First-principles data

| Formula | Symmetry | Case | Functional | Formation energy [eV per atom] | lab value |
|---|---|---|---|---|---|
| HfTiMnNiSi2 | P21/m | - | r²SCAN+rVV10 | -0.8 | - |
| ZrCo₂Rh₅ | P4/mmm | - | DFT-r2SCAN | -0.3 | - |
| FeCoAl₄ | C2/m | - | DFT-r2SCAN | -0.3 | - |
| CuAg₂P | Cmmm | - | r²SCAN+rVV10 | 0.0 | - |
| Fe₃CoRh₂ | P3̄m1 | - | r²SCAN+rVV10 | -0.2 | - |
| HoFe2SiC | Cmcm | - | DFT-r2SCAN | -0.5 | - |
| Pd₂AuGaO₅ | Pmmm | - | DFT-r2SCAN | -0.7 | - |
| Fe₂NbSb | P4̄m2 | - | r²SCAN+rVV10 | -0.1 | - |
| NiPd₁₁Tl₄H₃ | Pmmm | - | DFT-r2SCAN | -0.2 | - |
| BaCa₂O₃ | Pmma | - | DFT-r2SCAN | -3.0 | - |
| K₂GaAlS₄ | I4̄ | - | DFT-r2SCAN | -1.3 | - |
| PdGa2O3 | P21/m | - | DFT-r2SCAN | -1.7 | - |
| GeTa₂O₇ | Cm | - | r²SCAN+rVV10 | -2.7 | - |
| CuAl3O6 | Pna21 | - | DFT-r2SCAN | -2.6 | - |
| TcAu₂Tl₅ | P2₁/m | - | DFT-r2SCAN | 0.0 | - |
| ScGeBO₅ | Cmme | - | DFT-r2SCAN | -2.6 | - |
| Li2BeCl4 | R-3 | - | r²SCAN0 | -1.9 | Li2BeCl4 (phase not stated): formation enthalpy -1320 kJ/mol, or -1.9544 eV/atom (298 K) |
| linzhiite (iron disilicide) | - | - | DFT-r2SCAN | -0.2 | formation enthalpy -77.8 kJ/mol, or -0.269 eV/atom (tetragonal) |
| Fe₅Pd | P4/mmm | - | DFT-r2SCAN | 0.0 | - |
| GdBrF | P6₃mc | - | r²SCAN+rVV10 | -2.8 | - |
| CoInSn₂ | Cmcm | no spin | DFT-r2SCAN | 0.0 | - |
| Sr₅As₂S₂ | Pnma | - | DFT-r2SCAN | -1.8 | - |
| In₂C | I4/mmm | - | DFT-r2SCAN | 0.7 | - |
| Zr₂IrSn | Pnma | - | DFT-r2SCAN | -0.8 | - |